La5Sb4Te [Immm]
functional: DFT-r2SCAN
bulk modulus: 56 GPa